First-principles data

DFT-PBEsol gives Sb at the S position (3-fold site) in Al2S3 in No. 109 (on 1 of 24 sublattice sites) a net spin moment of the cell of 1 μB and a largest spin moment on one atom of 0.284 μB.

DFT-PBEsol predicts that a (100)-oriented In2AlAsSb2 surface in No. 119 (4.4 Å thick) has an ionization energy of 4.90 eV.